| Crystal | Space group | Method | Cell volume per atom [Å³ per atom] |
|---|---|---|---|
| TaWSe₃Te | Pm, No. 6 | rVV10 | 23.4 |
| HgMg₄SSe₄ | R3m, No. 160 | HSE12s | 26.1 |
| MgLaRu2Ge2 | P4mm | r²SCAN | 20.0 |
| intermetallic CdGa₂ | I4₁/amd, No. 141 | vdW-DF-cx | 20.5 |